Computed values

* tetragonal calcium niobium nickel arsenide Ca$_{2}$NbNi$_{3}$As$_{4}$ (space group P$\bar{4}$m2, No. 115): r²SCAN number of electrons in occupied 4p states per As atom 3.9, mean energy of the filled arsenic 4p states measured from the Fermi level -4.18 eV
* orthorhombic Sc-Ag-Au compound Sc$_{3}$AgAu (space group Cmcm, No. 63): r²SCAN K$_{0}$ 86 GPa
* tetragonal barium manganese carbide BaMn$_{2}$C$_{2}$ (space group I4/mmm, No. 139): r²SCAN Drude plasma energy ħΩ_p 2.56 eV, rms Fermi velocity ⟨v_F²⟩^(1/2) 4.26 ×10⁵ m/s, ρ·λ 33.6 ×10⁻¹⁶ Ω m², smallest intraband plasma frequency 2.21 eV, maximum Drude plasma frequency 2.72 eV, best-axis ρλ 28.9 ×10⁻¹⁶ Ω m²
* trigonal NiSnTeO$_{6}$ (space group P$\bar{3}$1c, No. 163): r2SCAN+U number of electrons in occupied 3d states per Ni atom 8.2, centroid of the occupied Ni 3d PDOS (E$_{VBM}$ = 0) -2.61 eV, number of electrons in occupied 5s states per Sn atom 0.6, centroid of the occupied Sn 5s PDOS (E$_{VBM}$ = 0) -6.54 eV, number of electrons in occupied 5p states per Sn atom 0.9, centroid of the occupied Sn 5p PDOS (E$_{VBM}$ = 0) -4.11 eV